First-principles data

an added Ir atom in a-La₂Hf₂O₇ (charge 0 e, most stable site in each amorphous cell, cell-averaged) was studied in DFT (r2SCAN) (remark: not checked against measurements; a learned potential made the glass), where its dissolution energy relative to bulk Ir equals 3.11 eV and its E_sol vs. isolated Ir atom equals -3.99 eV.
The band of the antisymmetric C-H stretch of CH3 bonded to C (8 modes per cell) at the reacting site after the step O-SiMe3* + [AlMe2(OiPr)]2 → O-Al2Me3(OiPr)2* + SiMe4 (earlier: SiMe3(NMe2) binds at O-H and loses NMe2 as HNMe2) on α-cristobalite SiO2(101) with 4.9 single silanols per nm² (1.6 nm² cell) was studied in rev-vdW-DF2 (remark: such values missed their lab check in r2SCAN+rVV10; the product may have lower forms), where its intensity-weighted average harmonic wavenumber equals 3018 cm^-1.
An O atom (bonded to 2 In and 1 Ga; 3.02 Å from the defect) at an O vacancy holding one H (charge +1; as H on metal; the missing O was bonded to 2 In, 1 Ga and 1 Zn; nearest metals Ga at 1.9 Å, Zn at 2.1 Å, In at 2.3 Å, In at 2.7 Å and In at 3.2 Å) in non-crystalline In–Ga–Zn oxide with [In]:[Ga]:[Zn] = 3:2:1 was studied in LAK on r2SCAN geometries (remark: such values missed their lab check; a learned potential made the glass), where its ¹⁷O NMR quadrupolar coupling parameter C_Q equals 2.76 MHz.
the second saddle point along the reaction coordinate for Si–N cleavage by OH⁻ in water (SiCN modeled as a Si(OH)₃-N(CH₃)SiH₃ cluster) (3 further explicit waters, etchant at 1 mol/L, associative path; at this point: H transfer) was studied in B3LYP-D4/C-PCM, where its length of the Si–N bond to the leaving group equals 1.944 Å and its imaginary frequency magnitude equals 1066 cm^-1.
Vanadium on the B site in c-BN (using elemental reference phases for the atomic chemical potentials) was studied in r2SCAN with HSE06 band edges (remark: not converged with the cell's size; not checked against measurements), where its defect formation enthalpy with the Fermi energy at midgap equals 5.76 eV and its equilibrium charge state for a mid-gap Fermi level equals 0.00 e.
An O atom (neighbours Zn at 1.92 Å (which has 4 O), Zn at 2.01 Å (3 O), Zn at 2.07 Å (4 O), Zn at 2.13 Å (4 O); 2.49 Å from the defect) at an O vacancy (charge 0; the missing O was bonded to 1 In and 3 Zn; nearest metals In at 1.6 Å, Zn at 1.8 Å, Zn at 2.3 Å, Zn at 2.4 Å and Ga at 3.6 Å) in non-crystalline In–Ga–Zn oxide with [In]:[Ga]:[Zn] = 1:1:2 was studied in LAK with a full core hole on r2SCAN geometries (remark: such values missed their lab check; a learned potential made the glass), where its E_onset(with defect) − E_onset(without defect) for the same atom's O K-edge absorption equals -0.01 eV and its O K-edge absorption centroid shift relative to the same atom without the defect equals -0.34 eV.
Within transition-state theory on r2SCAN+rVV10, the etch step Cl2(g) → Cl (on a further Si) + Cl (on a further Si and its neighbour Si), with the surface's Si-Si parted (the first reaction of Cl2 near the C-Si dimer bond of (*Si)2(*SiCl)CCl; C in place of the reacting Si atom) on Si(100)-(2×1), with one Cl on each dimer atom (1.18 nm² cell) (remark: this method missed its lab check on barriers; a higher saddle may lie on the way; a lower path may exist; another bond may react more easily) is found to have a log10 of the forward rate per vacant site (s⁻¹) from the gas at a reactant partial pressure of 1 Torr and 25 °C of -3.6, a log10 of the forward rate per vacant site (s⁻¹) from the gas at a reactant partial pressure of 1 Torr and 250 °C of -1.1, a log10 of the forward rate per vacant site (s⁻¹) from the gas at a reactant partial pressure of 1 Torr and 600 °C of 0.4, a log₁₀ of the surface reaction rate constant k (s⁻¹) from the adsorbed state at 25 °C of 3.1 and a log₁₀ of the surface reaction rate constant k (s⁻¹) from the adsorbed state at 250 °C of 6.6.
oxygen vacancy near the interface of (11̄00)-oriented GaN with SiO₂ (0.7 Å into the amorphous SiO2 from interface 1, total charge +2, reaction: H in the O vacancy + H on a nearby anion → the vacancy + H2) was studied in HISS + transition-state theory with a kT/h prefactor (remark: one path at one site in one model; the H2 is bound to the site; not checked against measurements), where its log10 of the ZPE-corrected forward rate constant in s⁻¹ at 125 °C equals 6.4, its log10 of the ZPE-corrected forward rate constant in s⁻¹ at 400 °C equals 9.3, its log10 of the ZPE-corrected reverse rate constant in s⁻¹ at 125 °C equals 3.4 and its log10 of the ZPE-corrected reverse rate constant in s⁻¹ at 400 °C equals 7.5.
Tc on Al's site in wurtzite AlN [P63mc] (charge +1, spin 1/2, about Cs symmetry, nucleus: N with 1 Tc at 1.90 Å and 3 Al at 1.92 to 1.95 Å, 1.9 Å from the atom with the most spin) was studied in PBEsol on HSE06 geometries, where its isotropic hyperfine parameter A_iso of ¹⁴N equals -1.34 MHz, its dipolar hyperfine coupling T of ¹⁴N (A∥ = A_iso + 2T) equals 4.15 MHz, its ¹⁴N nuclear quadrupole coupling constant equals 0.61 MHz and its integrated spin magnetization in the atom's Voronoi volume equals 0.080 electrons.
Within PBEsol (partly with r2SCAN force constants) + T-matrix and Boltzmann transport, the Cd_Si defect in 4H-SiC (4H structure, defect on Si_h with net charge +1 and 3 unpaired electrons, carrier scattering not included, 1e20 defects per cm³, mean over crystal directions) (remark: the same calculation in r2SCAN missed its lab check on dopants that give free carriers; leaves out scattering by the defect's spin or reorientation; from a small supercell, whose images affect the defect strongly; sensitive to a small gap between the defect's levels) is found to have a lattice thermal conductivity at room temperature with defect scattering from the mass difference only of 165 W/mK.
The (Hᵢ–Ca_Y) defect complex in cubic Y₂O₃ (charge -1, spin 1/2, on the Y site with 6 O at a mean 2.28 Å, about C1 symmetry, nucleus: H with 1 O at 2.09 Å and 4 Y at 2.32 to 2.58 Å, part of the defect and with the most spin) was studied in r2SCAN on HSE06 geometries (remark: this charge is never the stable one), where its isotropic component of the ¹H hyperfine tensor equals 1037 MHz, its electron–nuclear dipolar coupling A_dip of ¹H (A∥ = A_iso + 2A_dip) equals -1.66 MHz and its integrated spin magnetization in the atom's Voronoi volume equals 0.550 electrons.
Within HISS, V_O + F near the interface of amorphous Al₂O₃ on beta-Ga₂O₃(2̄01) (a-Al₂O₃ side of interface 1, d = 3.1 Å) (remark: one site in one model; a lower structure may be missing; not checked against measurements) is found to have a passivation reaction energy (negative if exothermic) exchanging atoms with F2 molecules (Fermi level at mid-gap of β-Ga2O3) of -3.54 eV and a passivation reaction energy (negative if exothermic) from HF, releasing 1/2 H2 (Fermi level at mid-gap of β-Ga2O3) of -0.50 eV.
Pt(C₂H₇NO)₂²⁺ (aq) (square planar, singlet, ligand bound by 2 alcohol OH and 2 amine N, protonated at coordinated alcohol O ×2; ligand, in any protonation state: ethanolamine) was studied in ωB97M-V/SMD//B3LYP-D4 with no outer waters, where its ligand amine N–Pt Wiberg bond order equals 0.51 and its Wiberg bond index between Pt and the ligand's alcohol OH equals 0.30.
Within PBEsol ΔSCF on HSE06 geometries, an O atom (bonded to 2 Zn at 1.94 to 2.06 Å, 1 Ga at 1.97 Å and 1 In at 2.14 Å; 2.8 Å from the defect's centre; 3.4 Å into the amorphous InGaZnO4 from the interface) at an O vacancy with added N (charge -1; 0.9 Å into the amorphous InGaZnO4 from the interface) in a stack of a-SiO₂/a-InGaZnO₄ stack (remark: atoms' shifts narrowly missed their lab check; one small model of the interface) is found to have an O 1s binding energy shift with respect to the same atom without the defect of -0.51 eV, an initial-state contribution to the O 1s core-level shift relative to the same atom without the defect of -0.48 eV and a final-state contribution to the O 1s core-level shift relative to the same atom without the defect of -0.03 eV.
Al on Zr's site next to N on O's site in HfZrO4 [Pc] (polar orthorhombic phase, Hf and Zr in alternate (001) planes, charge +1, spin 1/2, on the O site with 1 Hf and 2 Zr at a mean 2.11 Å, about C1 symmetry, nucleus: Al with 4 O at 1.81 to 2.01 Å and 1 N at 1.93 Å, part of the defect, 1.93 Å from the atom with the most spin) was studied in hybrid DFT (HSE06) (remark: the isotropic part lacks core polarization), where its isotropic component of the aluminum-27 hyperfine interaction equals -33.3 MHz and its axial part b of the aluminum-27 hyperfine interaction (A∥ = A_iso + 2b) equals 0.71 MHz.
Within hybrid DFT (HSE06), the (Hᵢ–Sn_Ga) defect complex in GaN (μ_tot(q = +1) = 1 μB, μ_tot(q = 0) = 0 μB, q = 0 in a metastable atomic configuration) (remark: one charge is never the lowest (negative U)) is found to have a ΔQ (+1/0) of 2.11 amu^½ Å and a ΔR_max between charge states +1 and 0 of 0.28 Å.
Lu/F co-substituted anatase TiO₂ with 1 Lu on the Ti sublattice and 1 F on the O sublattice per 16 f.u. (lowest-energy configuration found, zero stress, space group Pm) was studied in r2SCAN+rVV10 (remark: not checked against measurements), where its effective coordination number of Lu equals 5.9, its maximum Lu displacement from the ideal position equals 0.00 Å, its maximum O displacement from the ideal position equals 0.30 Å and its maximum F displacement from the ideal position equals 0.46 Å.
The Mg_In defect in ZnInGaO₄ [R3m] (ordered structure, -1 charge state) was studied in HSE06 (partly with r2SCAN force constants) + T-matrix (remark: not checked against measurements; the defect's scattering is probably a little low; a charged defect's resonance can depend on the cell's size; the real, disordered material conducts heat much less well), where its frequency of the lowest phonon-scattering resonance, sharp or broad, determined from scattering phase shifts equals 4.1 THz.
Within rev-vdW-DF2//r2SCAN+rVV10, the ligand transfer F* + BCl3 → Cl* + BFCl2, which hands Cl to a top Zr atom (originally bonded to 5 F and 3 O; already with 1 Cl in place of as many F) on fluorinated monoclinic ZrO₂(1̄11) surface at a F coverage of 18.0 nm⁻² (cell area 1.33 nm²) (remark: not checked against measurements; the starting surface has a lower form; the surface is metastable, as it has a lower form) is found to have a pre-reaction adsorption energy, negative for a bound state of -0.34 eV and an energy of reaction from isolated reactants to desorbed products, with the surface in its most stable structure found of -0.01 eV.
Within LAK on r2SCAN geometries, an O atom (bonded to 3 In; 3.05 Å from the defect) at interstitial H (charge -1; as H on metal; nearest metals In at 1.8 Å, In at 2.3 Å, In at 2.4 Å, In at 3.6 Å and In at 3.7 Å) in amorphous In-Zn oxide (In:Zn = 5:1) (remark: such values missed their lab check; a learned potential made the glass; usually not the lowest form at this charge; includes a lasting rearrangement of the glass) is found to have a ¹⁷O NMR quadrupolar coupling parameter C_Q of 4.58 MHz.
Within LAK on r2SCAN geometries, a Zn atom (neighbours O at 1.91, 1.95 and 2.09 Å; H at 1.68 Å; nearest metal In at 3.03 Å; 1.68 Å from the defect) at an O vacancy holding one H (charge 0; as H on metal; the missing O was bonded to 1 In, 1 Ga and 2 Zn; nearest metals Zn at 1.8 Å, Ga at 1.9 Å, Zn at 2.1 Å, In at 2.6 Å and Zn at 3.3 Å) in non-crystalline In–Ga–Zn oxide with [In]:[Ga]:[Zn] = 4:2:3 (remark: a learned potential made the glass; it may ionize in a larger cell; this form is never the stable one in HSE06) is found to have a local s spin magnetization inside the PAW sphere of 0.002 electrons, a p-electron spin moment of the atom within its PAW sphere of 0.007 electrons and an atomic d spin population ρd within the PAW radius of 0.005 electrons.
the reaction CH3C(CH2)C(CH3)CH3* → dmbd* + H* on Al/Ru-terminated RuAl(110) (dmbd: 2,3-dimethylbutadiene) was studied in RPBE//rev-vdW-DF2, where its forward barrier Ea,fwd, referenced to the adsorbed reactant equals 0.16 eV.
The reaction Si-O + HCl → Si-Cl + H-O of one molecule with one Si-O bond in Si₄O₅N₂ in non-crystalline form (for cleavage of one 1.64 Å bond chosen for its low transition- and final-state energies, with attack on Si bound to 3 O and 1 N, the leaving O bridging 2 Si at 94°) was studied in r2SCAN+rVV10 (remark: this method missed its lab check on reaction energies; a learned potential made the glass), where its change in Gibbs free energy on reaction at 1 bar per gaseous species and 25 °C equals 0.03 eV, its change in Gibbs free energy on reaction at 1 bar per gaseous species and 400 °C equals 0.60 eV and its change in Gibbs free energy on reaction at 1 bar per gaseous species and 900 °C equals 1.33 eV.
Ru(PhEt)(chd) adsorbed on Ru(10-15) precovered with 5.9 NH per nm² (1.69 nm² cell, PhEt: ethylbenzene, chd: 1,3-cyclohexadiene) was studied in RPBE//rev-vdW-DF2 (remark: the same calculation in rev-vdW-DF2 missed its lab check on clean surfaces; a bond is so stretched that an adsorbate may be little more than its pieces; the layer rearranges into a higher form than its reference, and a lower one may exist; an adsorbate's ring lies on the surface, and has nearly left its metal; it may split as it lands; the search may have missed a lower arrangement of the layer), where its adsorbate binding energy (negative = attractive) equals 0.67 eV.